First-principles data

1. IrPt3Sb8 in R-3: r2SCAN calculated energy gap including spin-orbit interaction 0.00 eV
2. Y3Mg3IrPd2 in P-62m: r2SCAN calculated energy gap including spin-orbit interaction 0.00 eV
3. AuPd2Sr6 in #162: r2SCAN calculated energy gap including spin-orbit interaction 0.00 eV
4. SnAu5Ca6 in #71: r2SCAN calculated energy gap including spin-orbit interaction 0.00 eV